DFT results

We ran r²SCAN on a (1 1 2) slab of AlFe4SbTi2 (P4/mmm) (no spin) and found that its electron work function is 4.39 eV.
We ran r²SCAN on a (1 1 1) slab of CuInPt2 (P4/mmm) and found that its electron work function is 4.86 eV.
We ran r²SCAN on H at an interstitial site (H(i)) in Mg11S16TiZn4 (I4/mmm) and found that its E_bind (single H interstitial) is -0.87 eV, its V(host + one H atom) − V(host) is 8.6 Å³ and its total magnetic moment of the cell with one extra H atom relative to the pristine cell is -0.52 μ_B.
We ran r²SCAN on a (1 0 0) slab of HgLaPt4 (F-43m) and found that its electron work function is 3.47 eV.
We ran HSE06 on MgO2Zn (P4/nmm) and found that its calculated energy band gap is 3.88 eV. Measurements on Mg0.5Zn0.5O (alloy) find a band gap of 4.5 eV (film, metastable solid solution).
We ran r²SCAN on CoCuLi4Ni2Sn4 (P2_1/m) and found that its bulk modulus B is 66 GPa.
When F4H10Ni12O16Zn (C2/m) is calculated with r2SCAN+U, the E_f is -1.36 eV per atom.
We ran r2SCAN+rVV10 on a (11-24) slab of CuKSe (P6_3/mmc) (remark: about 0.4 eV less on a face of like energy) and found that its ionisation potential from a semi-local functional is 3.07 eV and its CBM depth below vacuum (semi-local functional) is 2.43 eV.